formula & case & theory & result \\
\hline
the reactant complex of the gas-phase protolysis Si(CH3)3(N(CH3)2) + HCOOH → Si(CH3)3(OCHO) + HN(CH3)2 & singlet & ωB97X-D3(BJ) & Si-N distance (bond that the reaction breaks) 1.77 Å; Si-N Mayer bond order (bond that the reaction breaks) 0.94; H-O distance (bond that the reaction breaks) 1.03 Å; H-O Mayer bond order (bond that the reaction breaks) 0.85; Si-O distance (bond that the reaction forms) 3.55 Å; Si-O Mayer bond order (bond that the reaction forms) 0.00 \\
fifth transition state in the aqueous cleavage of the Si-N bond of Si(NH2)F2-N(SiH3)2 (a cluster model of silicon nitride) by OH⁻ & 3 further explicit waters, etchant at 1 mol/L, associative path; at this point: Si-N breaks & B3LYP-D4/C-PCM & Si-N distance (bond to the leaving group) 2.490 Å; magnitude of the imaginary frequency 104 cm-1 \\
second TS of H$_3$PO$_4$-promoted hydrolytic Si–N bond scission in aqueous Si(NHSiH$_3$)F$_2$-NHSiH$_3$ (a molecular model of silicon nitride) & 3 further explicit waters, etchant at 1 mol/L, associative path; at this point: 2 H transfers & B3LYP-D4/C-PCM & Si-N distance (bond to the leaving group) 1.732 Å; magnitude of the imaginary frequency 592 cm-1 \\
second transition state in the aqueous cleavage of the Si-N bond of Si(NH2)(OH)2-N(SiH3)2 (a cluster model of silicon nitride) by water & 3 further explicit waters, in pure water, associative path; at this point: H transfer & B3LYP-D4/C-PCM & Si-N distance (bond to the leaving group) 1.961 Å; magnitude of the imaginary frequency 581 cm-1 \\
intermediate in the aqueous cleavage of the Si-N bond of Si(OH)3-NHSiF3 (a cluster model of silicon nitride) by acid hydrolysis with H3O⁺ & 3 further explicit waters, etchant at 1 mol/L, associative path; at this point: adduct & B3LYP-D4/C-PCM & Si-N distance (bond to the leaving group) 2.025 Å \\
the second intermediate in the aqueous cleavage of the Si-N bond of SiF3-N(SiH3)2 (a cluster model of silicon nitride) by H2PO4⁻ & 3 further explicit waters, etchant at 1 mol/L, associative path; at this point: adduct & B3LYP-D4/C-PCM & Si-N distance (bond to the leaving group) 1.738 Å; Si-O distance (new bond) 1.690 Å; angle between the new bond and the bond to the leaving group 124 degrees \\
gas-phase ligand exchange Si(CH3)3(N(CH3)2) + SiH3N(CH3)2 → Si(CH3)2(N(CH3)2)2 + SiH3CH3 & - & ωB97X-D3(BJ) & Si-N distance (new bond in the first product) 1.73 Å; Si-N Mayer bond order (new bond in the first product) 1.09; Hirshfeld charge on the Si in the first product 0.43 e; Si-C distance (new bond in the second product) 1.87 Å; Si-C Mayer bond order (new bond in the second product) 1.10; Hirshfeld charge on the Si in the second product 0.31 e \\
sixth transition state in the aqueous cleavage of the Si-N bond of Si(NH2)2F-NHSiH3 (a cluster model of silicon nitride) by H3PO4 & 6 further explicit waters, etchant at 1 mol/L, associative path; at this point: Si-N breaks & B3LYP-D4/C-PCM & Si-N distance (bond to the leaving group) 3.010 Å; magnitude of the imaginary frequency 48 cm-1 \\
second intermediate in the aqueous cleavage of the Si-N bond of Si(OSiH3)2(NH2)-NHSiH3 (a cluster model of silicon oxynitride) by HF & 3 further explicit waters, etchant at 1 mol/L, associative path; at this point: adduct & B3LYP-D4/C-PCM & Si-N distance (bond to the leaving group) 1.765 Å; Si-F distance (new bond) 1.737 Å; angle between the new bond and the bond to the leaving group 176 degrees \\
the seventh transition state in the aqueous cleavage of the Si-N bond of Si(NH2)2F-NHSiH3 (a cluster model of silicon nitride) by F⁻ & 6 further explicit waters, etchant at 1 mol/L, associative path; at this point: H transfer & B3LYP-D4/C-PCM & Si-N distance (bond to the leaving group) 1.931 Å; magnitude of the imaginary frequency 850 cm-1 \\
the second transition state in the aqueous cleavage of the Si-N bond of Si(SiH3)(NH2)2-NHSiH3 (a cluster model of silicon-rich nitride) by water & 3 further explicit waters, in pure water, associative path; at this point: H transfer & B3LYP-D4/C-PCM & Si-N distance (bond to the leaving group) 1.942 Å; magnitude of the imaginary frequency 695 cm-1 \\
first transition state in the aqueous cleavage of the Si-N bond of Si(OH)2-NH in the ring Si(OH)2NH(SiH2NH)3 (a cluster model of silicon nitride) by HF2⁻ & 3 further explicit waters, etchant at 1 mol/L, associative path; at this point: Si-F forms & B3LYP-D4/C-PCM & Si-N distance (bond to the leaving group) 1.716 Å; magnitude of the imaginary frequency 53 cm-1; Si-F distance (forming bond) 2.303 Å; angle between the forming bond and the bond to the leaving group 77 degrees \\
transition state of the gas-phase reaction Si(CH3)3(NHSi(CH3)3) + B(OH)(OSiH3)2 → Si(CH3)3(OB(OSiH3)2) + Si(CH3)3(NH2) & singlet path; second reactant: a molecular model of boron's hydroxyl; surface modeled: silica & ωB97X-D3(BJ) & Si-N distance (breaking bond) 1.88 Å; Si-N Mayer bond order (breaking bond) 0.79; H-O distance (breaking bond) 1.65 Å; H-O Mayer bond order (breaking bond) 0.08; Si-O distance (forming bond) 2.35 Å; Si-O Mayer bond order (forming bond) 0.25 \\
the first intermediate in the aqueous cleavage of the Si-N bond of Si(NH2)2(OH)-NHSiH3 (a cluster model of silicon nitride) by H2F3⁻ & 3 further explicit waters, etchant at 1 mol/L, associative path; at this point: adduct & B3LYP-D4/C-PCM & Si-N distance (bond to the leaving group) 1.737 Å; Si-F distance (new bond) 1.727 Å; angle between the new bond and the bond to the leaving group 91 degrees \\
the third intermediate in the aqueous cleavage of the Si-N bond of Si(OH)2-NH in the ring Si(OH)2NH(SiH2NH)2 (a cluster model of silicon nitride) by H3PO4 & 3 further explicit waters, etchant at 1 mol/L, associative path; at this point: adduct & B3LYP-D4/C-PCM & Si-N distance (bond to the leaving group) 2.035 Å \\
gaseous Si(NMe2)2(OH)⁺ & singlet, cation of: bis(dimethylamido)(hydroxo)silicon & ωB97X-D3(BJ) & Si-N distance (center to ligand) 1.642 Å; Si-O distance 1.592 Å; N-Si-N angle 125 degrees; smallest N-Si-O angle 115 degrees; largest N-Si-O angle 121 degrees \\
third intermediate in the aqueous cleavage of the Si-N bond of SiH(NH2)2-NHSiH3 (a cluster model of hydrogen-rich nitride or polysilazane) by HF & 3 further explicit waters, etchant at 1 mol/L, associative path; at this point: adduct & B3LYP-D4/C-PCM & Si-N distance (bond to the leaving group) 1.829 Å \\
sixth intermediate in the aqueous cleavage of the Si-N bond of Si(NH2)F2-NH2 (a cluster model of silicon nitride) by H3PO4 & 3 further explicit waters, etchant at 1 mol/L, associative path; at this point: adduct & B3LYP-D4/C-PCM & Si-N distance (bond to the leaving group) 1.920 Å \\
fifth intermediate in the aqueous cleavage of the Si-N bond of Si(NH2)2(OH)-N(SiH3)2 (a cluster model of silicon nitride) by HF with H3O⁺ & 3 further explicit waters, etchant at 1 mol/L, its parts already together, associative path; at this point: adduct & B3LYP-D4/C-PCM & Si-N distance (bond to the leaving group) 1.990 Å; Si-F distance (new bond) 1.706 Å; angle between the new bond and the bond to the leaving group 88 degrees \\
first transition state in the aqueous cleavage of the Si-N bond of Si(NH2)F2-NH2 (a cluster model of silicon nitride) by HF with H3O⁺ & 3 further explicit waters, etchant at 1 mol/L, its parts already together, associative path; at this point: Si-F forms and H transfer & B3LYP-D4/C-PCM & Si-N distance (bond to the leaving group) 1.661 Å; magnitude of the imaginary frequency 134 cm-1; Si-F distance (forming bond) 2.420 Å; angle between the forming bond and the bond to the leaving group 78 degrees \\
transition state of the first step of aqueous silicon–nitrogen bond cleavage by HF in the silicon nitride model compound Si(NH$_2$)$_2$(OH)–N(SiH$_3$)$_2$ & 3 further explicit waters, etchant at 1 mol/L, associative path; at this point: Si-F forms & B3LYP-D4/C-PCM & Si-N distance (bond to the leaving group) 1.712 Å; magnitude of the imaginary frequency 75 cm-1; Si-F distance (forming bond) 2.666 Å; angle between the forming bond and the bond to the leaving group 82 degrees \\
reactant complex of the gas-phase reaction NH3 + Si(OH)3(Si(OH)3) → SiH(OH)3 + Si(OH)3(NH2) & singlet; second reactant: a molecular model of an oxygen vacancy, which is an Si-Si bond; surface modeled: silica & ωB97X-D3(BJ) & Si-N distance (bond that the reaction forms) 3.71 Å; Si-N Mayer bond order (bond that the reaction forms) 0.00 \\
the second transition state in the aqueous cleavage of the Si-N bond of Si(OH)3-NH2 (a cluster model of silicon nitride) by OH⁻ & 4 further explicit waters, etchant at 1 mol/L, associative path; at this point: H transfer & B3LYP-D4/C-PCM & Si-N distance (bond to the leaving group) 1.866 Å; magnitude of the imaginary frequency 1022 cm-1 \\
second intermediate in the aqueous cleavage of the Si-N bond of Si(NH2)2F-NH2 (a cluster model of silicon nitride) by HF with H3O⁺ & 3 further explicit waters, etchant at 1 mol/L, its parts already together, associative path; at this point: adduct & B3LYP-D4/C-PCM & Si-N distance (bond to the leaving group) 1.909 Å \\
the third transition state in the aqueous cleavage of the Si-N bond of Si(NH2)3-NHSi(CH3)3 (a cluster model of SiCN) by HF & 3 further explicit waters, etchant at 1 mol/L, associative path; at this point: H transfer & B3LYP-D4/C-PCM & Si-N distance (bond to the leaving group) 1.883 Å; magnitude of the imaginary frequency 1058 cm-1 \\
TS3 of the aqueous Si(NH$_2$)$_2$F-NHSiH$_3$ + H$_3$PO$_4$ reaction (Si–N cleavage, cluster model of SiN_x) & 4 further explicit waters, etchant at 1 mol/L, associative path; at this point: Si-O forms & B3LYP-D4/C-PCM & Si-N distance (bond to the leaving group) 1.712 Å; magnitude of the imaginary frequency 61 cm-1; Si-O distance (forming bond) 2.860 Å; angle between the forming bond and the bond to the leaving group 178 degrees \\
first intermediate in the aqueous cleavage of the Si-N bond of Si(NH2)2F-NHSiH3 (a cluster model of silicon nitride) by H3PO4 with H3O⁺ & 3 further explicit waters, etchant at 1 mol/L, its parts already together, associative path; at this point: adduct & B3LYP-D4/C-PCM & Si-N distance (bond to the leaving group) 1.714 Å; Si-O distance (new bond) 1.853 Å; angle between the new bond and the bond to the leaving group 89 degrees \\
bimolecular gas-phase exchange SiH$_2$I$_2$ + SiH$_3$N(CH$_3$)$_2$ → SiHI$_2$N(CH$_3$)$_2$ + SiH$_4$ & - & ωB97X-D3(BJ) & Si-N distance (new bond in the first product) 1.70 Å; Si-N Mayer bond order (new bond in the first product) 1.25; Hirshfeld charge on the Si in the first product 0.29 e; Si-H distance (new bond in the second product) 1.48 Å; Si-H Mayer bond order (new bond in the second product) 0.96; Hirshfeld charge on the Si in the second product 0.29 e \\
aqueous species Si(NH$_2$)$_2$F–NH$_2$ & before reaction begins at the bond denoted by the dash & B3LYP-D4/C-PCM & Si-N distance (bond to the leaving group) 1.700 Å \\
first intermediate in the aqueous cleavage of the Si-N bond of Si(NH2)2F-NHSiH3 (a cluster model of silicon nitride) by water (helped by F⁻) & 3 further explicit waters, etchant at 1 mol/L, associative path; at this point: adduct & B3LYP-D4/C-PCM & Si-N distance (bond to the leaving group) 1.746 Å; Si-O distance (new bond) 1.822 Å; angle between the new bond and the bond to the leaving group 91 degrees \\
intermediate in the aqueous cleavage of the Si-N bond of SiF-NH at a corner of the cage Si4(NH)6, whose other corners bear H (a cluster model of silicon nitride) by HF with H3O⁺ & 3 further explicit waters, etchant at 1 mol/L, its parts already together, associative path; at this point: adduct & B3LYP-D4/C-PCM & Si-N distance (bond to the leaving group) 2.162 Å \\
third transition state in the aqueous cleavage of the Si-N bond of Si(NH2)2F-NH2 (a cluster model of silicon nitride) by F⁻ & 3 further explicit waters, etchant at 1 mol/L, associative path; at this point: Si-F forms & B3LYP-D4/C-PCM & Si-N distance (bond to the leaving group) 1.993 Å; magnitude of the imaginary frequency 165 cm-1; Si-F distance (forming bond) 2.290 Å; angle between the forming bond and the bond to the leaving group 78 degrees \\